Simulation summary

low-density amorphous InGaZnO4 (5.53 g/cm³), O atom (bonded to 1 Ga and 2 Zn; 3.91 Å from the defect) at interstitial H (charge +1; as a hydroxyl; nearest metals In at 2.5 Å, Zn at 2.6 Å, Zn at 2.8 Å, Ga at 2.9 Å and Zn at 3.2 Å) | r²SCAN (remark: such values missed their lab check; a learned potential made the glass) | NQCC C_Q for ¹⁷O: 4.68 MHz | asymmetry parameter of the nuclear quadrupole interaction: 0.46
amorphous In-Ga-Zn oxide (In:Ga:Zn = 2:1:2), O atom (bonded to 1 In and 2 Ga; 3.26 Å from the defect) at an O vacancy holding two H (charge +2; as one H on metal and a hydroxyl; the missing O was bonded to 2 In, 1 Ga and 1 Zn; nearest metals Zn at 1.9 Å, In at 2.2 Å, Ga at 2.4 Å, In at 2.6 Å and Zn at 3.2 Å) | HSE06 on r2SCAN geometries (remark: such values missed their lab check; a learned potential made the glass) | NQCC C_Q for ¹⁷O: -3.01 MHz
a-InGaZnO (In:Ga:Zn = 2:1:1), O atom (neighbours In at 2.09 Å (which has 5 O), In at 2.12 Å (4 O), In at 2.18 Å (6 O), In at 2.53 Å (6 O); 2.87 Å from the defect) at interstitial H (charge -1; as H on metal; nearest metals In at 1.7 Å, Zn at 2.3 Å, Ga at 3.0 Å, In at 3.4 Å and In at 3.4 Å) | r²SCAN (remark: such values missed their lab check; a learned potential made the glass; usually not the lowest form at this charge) | NQCC C_Q for ¹⁷O: 3.52 MHz | asymmetry parameter of the nuclear quadrupole interaction: 0.33
a-InGaZnO (In:Ga:Zn = 2:3:1), O atom (bonded to 1 Ga and 3 Zn; 2.95 Å from the defect) at interstitial H (charge +1; as a hydroxyl; nearest metals Ga at 2.4 Å, In at 2.4 Å, Zn at 2.5 Å, Ga at 2.6 Å and Ga at 2.9 Å) | HSE06 on r2SCAN geometries (remark: such values missed their lab check; a learned potential made the glass) | NQCC C_Q for ¹⁷O: -2.24 MHz
a-InGaZnO (In:Ga:Zn = 4:2:3), O atom (bonded to 3 In; 2.53 Å from the defect) at interstitial H (charge +1; as a hydroxyl; nearest metals In at 2.6 Å, In at 2.6 Å, In at 2.7 Å, Ga at 2.8 Å and In at 3.0 Å) | r²SCAN (remark: such values missed their lab check; a learned potential made the glass) | NQCC C_Q for ¹⁷O: 5.72 MHz | asymmetry parameter of the nuclear quadrupole interaction: 0.30